{"formula": "Mo/Cu(100) (single adatom, 1.5% biaxial tensile strain)", "xc": "r²SCAN+rVV10", "nearest-neighbour distance to Cu at the preferred adsorption site [Å]": 2.59, "adatom z coordinate at its ground-state site, with the clean surface's topmost atom at z = 0 [Å]": 1.84, "net Bader charge at the lowest-energy adsorption site [e]": 0.36, "unsigned Hirshfeld spin moment of the adatom in its ground-state adsorption site [μB]": 3.98}